DFT results

Compound  Symmetry  Case  Theory  Remark  Surface energy [J/m²]
K3VO4  Pnma  (210) surface  r²SCAN+U  -  0.4
MnB4  P6_3/mmc  (10-12) slab  DFT (r2SCAN)  -  2.7
In2WO4  P-3m1  (10-12) slab  DFT (r2SCAN)  perhaps lowered by a distortion  0.0
LiBe2BO4  I-42m  (102) slab  DFT (r2SCAN)  -  1.3
Mo2Se3S  P-6m2  (10-12) slab  r²SCAN+rVV10  may be polar  1.3
NaLiTe6  P3m1  (11-21) slab  r²SCAN+rVV10  -  0.3
CuRhTe2  P-3m1  (01-12) slab  DFT (r2SCAN)  -  0.4
Ag3Au3Ge10P12  R3m  (21-31) slab  r²SCAN+rVV10  may be polar  1.0
Mg2PtH  I4/mcm  (211) slab  DFT (r2SCAN)  -  1.1
CoTiN2  I-42d  (110) slab  DFT (r2SCAN)  -  1.8
ZnHf2Zr3Ta2O16  P1  (-211) slab  DFT (r2SCAN)  -  1.3
KNaSb2Se2S2  P1  (10-2) slab  r²SCAN+rVV10  -  0.3
Mo3Sb2Te3  C2/m  (40-1) surface  r²SCAN+rVV10  -  0.3
chalcopyrite ZnGeSb2  I-42d  (001) slab  r²SCAN+rVV10  may be polar  0.8
Li6Cd5SnSb4  I-4  (211) slab  DFT (r2SCAN)  -  0.4
Na12MgZn12In4Ge16  I-43m  (310) slab  DFT (r2SCAN)  perhaps lowered by a distortion  0.3
WMoTe4  P-6m2  (11-28) slab  r²SCAN+rVV10  perhaps lowered by a distortion  0.8
PrReOsSi2  I-4m2  (001) slab  DFT (r2SCAN)  -  1.5
Rb6Sn2O7  P2_1  (110) slab  DFT (r2SCAN)  -  0.4
ZnIr2Se4  Fd-3m  (310) slab  r²SCAN+rVV10  may be polar  1.2
Na2SnGeBr6  R3  (10-14) surface  r²SCAN+rVV10  -  0.2
HfTi5Te2  P-4m2  (102) slab  r²SCAN+rVV10  -  1.5
LaCuSnTe  P4/nmm  (103) slab  DFT (PBEsol)  -  0.6
ScRh2Ga9  I4/m  (001) slab  DFT (r2SCAN)  -  0.9